PBEsol run on Pt3Te8(0001) surface [R-3], 3.6 Å thick film (remark: doubtful) finished: density of states within about 0.2 eV of the Fermi energy = 0.428 states/eV per atom
optB88-vdW run on HfZrS2Te2, Bi on the Te site (next to 2 Hf and 1 Zr) in a sheet, Bi doping level: 25% finished: E_vac − E_F = 5.3 eV
r2SCAN run on Sc2Ti2N3 [P-1], C substituting for N (next to 4 Sc and 2 Ti), 1 in 15 finished: density of states within about 0.4 eV of the Fermi energy = 0.399 states/eV per atom
HSE03 run on Mg2Cd3S4Se [Imm2] (remark: doubtful) finished: hole eff. mass (directional harmonic avg.) = 0.542 m₀
HLE17 run on Co5Pd3 [I4/mmm] finished: density of states within about 0.4 eV of the Fermi energy = 0.877 states/eV per atom, electron spin polarization in an energy window around E_F = -75.73 %, highest spin moment of any atom = 1.883 Bohr magnetons
SG4 run on Na2ScSbS4 [P2/m] finished: electron band mass = 0.82 m₀
optB88-vdW run on NbAu2 [P6/mmm], Cd on the Nb site, 1 of 9 replaced (remark: doubtful: it includes the strain energy of another functional's geometry) finished: substitution energy E_sub = 1.0 eV
GAM run on PtNi6AgAl8 [Cmmm], neutral Ni monovacancy (site 3 of 3), 32-atom cell, μ_i = μ_i(pure element) (remark: doubtful: it includes the strain energy of another functional's geometry) finished: formation enthalpy = 2.6 eV
AM05 run on Ba2SrS3(10-10) surface [P-3m1], 3.8 Å thick film finished: surface energy γ = 0.8 J/m²
LDA run on In6AlSb7 [Cm] finished: calculated electronic gap between occupied and empty levels = 0.000 eV
HSE06 run on NbGe [P213], (001) surface, 12.7 Å film finished: density of states within about 0.2 eV of the Fermi energy = 0.350 states/eV per atom
r²SCAN+rVV10 run on LiCrBr4 [P2/m], 2D sheet, 2-layer slab finished: electron band mass = 1.10 m₀
HSEsol run on Ni8Ga2Sb(0 0 1) surface [C2/m], 5.5 Å thick film (remark: doubtful: it includes the strain energy of another functional's geometry) finished: surface energy γ = 2.2 J/m²
r2SCAN run on MgHfPtPd [F-43m], (110) surface, 11.4 Å film (remark: doubtful) finished: density of states within about 0.2 eV of the Fermi energy = 0.561 states/eV per atom
HSE06 run on Ba2Se3(0 1 0) surface [Cmc2_1], 17.6 Å thick film finished: calculated smallest direct gap = 2.446 eV
r2SCAN run on SrNb2O6 (strontium metaniobate) [C2/m] finished: compression modulus = 97 GPa
HSE06 run on Sb2CrS6 [C2/m], 2D sheet, layer count 1 finished: density of states within about 0.2 eV of the Fermi energy = 0.296 states/eV per atom, electron spin polarization in an energy window around E_F = -44.66 %, highest spin moment of any atom = 2.882 Bohr magnetons
r2SCAN run on Nb11W(0 0 1) surface [Immm], 4.9 Å thick film finished: E_vac − E_F = 3.6 eV
PET-MAD-S 1.6 (machine-learned potential) run on YZrZn2 [Fm-3m] finished: G_VRH = 20.89 GPa, Hill-averaged Young's modulus = 57.34 GPa, elastic tensor component C11 = 88.29 GPa, elastic tensor component C12 = 68.45 GPa, elastic tensor component C44 = 34.21 GPa, polycrystalline Poisson's ratio ν (Hill average) = 0.373
PBEsol run on BaO4 [C2/c] finished: compression modulus = 55 GPa
HISS run on PtCuAl, (110)-oriented film, approx. thickness 8 Å, Ag instead of the outermost Cu finished: calculated E_gap = 0.0 eV
PBEsol run on FePd5 [Cmmm], (010) surface, 22.9 Å film finished: average nearest-neighbor distance ⟨d_NN⟩ = 2.662 Å, vertical distance between the film's topmost and bottommost nuclei = 20.85 Å, separation of the closest pair of atoms = 2.624 Å
PBEsol run on MgTa2S4 [Pnnm] finished: compression modulus = 97 GPa
HSE06 run on Y4InSe3 [I4/mmm] finished: elastic tensor component C33 = 169.2 GPa, elastic tensor component C44 = 28.39 GPa, polycrystalline Poisson's ratio ν (Hill average) = 0.248, longitudinal sound velocity v_l (polycrystalline) = 4.692 km/s, aggregate shear-wave velocity V_S = 2.715 km/s, Θ_D (elastic) = 305.2 K